Computed values

Within transition-state theory on rev-vdW-DF2//r2SCAN+rVV10, the reaction [C5HF6O2]* + Hf(NMe2)4 → NMe2* + [C5HF6O2]Hf(NMe2)3 (Hf(NMe2)4 = tetrakis(dimethylamido)hafnium) at a full inhibitor layer of hexafluoroacetylacetone (enol) (bound by Hhfac + NH2* → C5HO2F6* + NH3; 1.7 per nm²) on amorphous Si3N4 with 4.3 NH2 and 4.3 NH per nm² (1.16 nm² cell, gas at 10 Pa) (remark: not checked against measurements; its edge-sharing tetrahedra may be unusually reactive; one patch of a glass that a learned potential made; the slab has a lower form; with estimated vibrations) is found to have a log10 of the net rate per site in s⁻¹ at 150 °C, ignoring competing reactions of -26.3, a log10 of the net rate per site in s⁻¹ at 250 °C, ignoring competing reactions of -22.6 and a log10 of the net rate per site in s⁻¹ at 350 °C, ignoring competing reactions of -20.0.